Computed values

formula, symmetry, case, method, gap of the paramagnet by DMFT on the frontier bands [eV], lasting local moment by DMFT on the frontier bands [μB], instantaneous local moment along one axis by DMFT on the frontier bands [μB]
O3-NaTiO2, R-3m, "bands: r2scan, kelvin: 600", "r2SCAN+DMFT on the frontier bands at 600 K, paramagnetic", 2.3, 1, 1
double perovskite MoLa₂LiO₆, -, kelvin: 600, "PBEsol+DMFT on the frontier bands at 600 K, paramagnetic", 2.1, 1, 1